Compound & Symmetry & System & Theory & Remark & Result \\
\hline
(110)-oriented cubic VMnFeCo surface & F-43m & film 6.0 angstroms in thickness & r2SCAN & doubtful & magnetic moment 1.27 Bohr magnetons per atom \\
(001)-oriented orthorhombic YScO3 surface & Pnma & film 5.4 angstroms in thickness & LDA & - & CBM depth below vacuum 2.88 eV \\
tetragonal Sr2SnO4 & P42/ncm & substitutional Bi on the Sr site, site fraction 1/8 & r2SCAN & - & a 5.837 Å; unit cell dimension c 12.54 Å; mean dopant–neighbour distance over the 7 closest atoms 2.610 Å; relative change in mean atomic volume 2.540 % \\
CsMnInCl6 & P312 & (11-20) surface, 6.5 Å film & r2SCAN & - & largest atomic spin magnetic moment 4.398 Bohr magnetons \\
orthorhombic GeSSe & Pmm2 & freestanding sheet, 1-layer & r2SCAN+D3(BJ) & - & cleaving energy 0.27 J/m^2 \\
(101)-oriented tetragonal BaAl2Si2 surface & I4/mmm & film 16.0 angstroms in thickness & SOGGA & - & density of electronic states g(E) within roughly 0.2 eV on either side of the Fermi level 0.302 states/eV per atom \\
triclinic InAlPAs & P1 & neutral P vacancy defect (next to 3 Al and 1 In), 32-atom simulation cell, with respect to the elemental phases & HSE06 & doubtful: it includes the strain energy of another functional's geometry & ΔEf 4.17 eV \\
(001)-oriented orthorhombic BaTeS3 surface & Pnma & film 11.0 angstroms in thickness & HSE06 & - & VBM depth below vacuum 5.38 eV \\
MgZr3Ni8 & Cm & neutral Ni vacancy (site 4 of 4), 36-atom cell & r2SCAN & - & density of electronic states g(E) within roughly 0.4 eV on either side of the Fermi level 0.771 states/eV per atom \\
orthorhombic CdHg2STe2 & Imm2 & substitutional Au on the Hg site (next to 4 Te), site fraction 1/10 & HSE06 & doubtful: it includes the strain energy of another functional's geometry & energy of substitution 1.02 eV \\
rhombohedral Hf2WCr3 & R-3m & - & r2SCAN+rVV10 & - & density of electronic states g(E) within roughly 0.4 eV on either side of the Fermi level 0.596 states/eV per atom \\
(010)-oriented monoclinic Co2Pt2NiAl surface & C2/m & film 7.4 angstroms in thickness & vdW-DF-cx & - & magnetic moment 0.67 Bohr magnetons per atom \\
Ba3LaS4 & P2/c & (010) surface, 8.7 Å film & HSE06 & doubtful: it includes the strain energy of another functional's geometry & surface energy γ 0.65 J/m^2 \\
orthorhombic Hf2Ir5Pt & Pbam & - & r2SCAN & - & a 5.576 Å; length of lattice vector b 11.16 Å; unit cell dimension c 3.960 Å \\
(010)-oriented monoclinic TaW4Mo surface & P21/m & film 8.9 angstroms in thickness & LDA & doubtful: it includes the strain energy of another functional's geometry & surface energy γ 3.50 J/m^2 \\
RhNi4Cu4 & I4/mmm & (001) surface, 7.0 Å film & HSE06 & doubtful & magnetic moment 0.46 Bohr magnetons per atom \\